GGA-PBEsol gives Al₂FeMn (P4/mmm, #123) (-1.5% uniaxial deformation along [100], cell otherwise fixed) a mean nearest-neighbor separation of 2.466 Å, a shortest Mn–X distance (X in the first shell) of 2.557 Å and a distance from Mn to its farthest first-shell neighbor of 2.965 Å.
GGA-PBEsol gives AlWTi (Fmm2, #42) (-2.4% uniaxial deformation along [010], cell otherwise fixed) a mean nearest-neighbor separation of 2.649 Å, a shortest Ti–X distance (X in the first shell) of 2.655 Å and a distance from Ti to its farthest first-shell neighbor of 3.259 Å.
GGA-PBEsol predicts that In₃NAsSb (P3m1, #156) ((0001)-plane biaxial strain: +1.6%, cell clamped out of plane) has a mean nearest-neighbor separation of 2.463 Å, a shortest Sb–X distance (X in the first shell) of 2.744 Å and a distance from Sb to its farthest first-shell neighbor of 2.919 Å.
r²SCAN gives Pd₅Pt₃Si₈ (Pm, #6) (applied [001]–[010] shear of +2.4%) a mean nearest-neighbor separation of 2.427 Å, a shortest Si–X distance (X in the first shell) of 2.414 Å and a distance from Si to its farthest first-shell neighbor of 2.873 Å.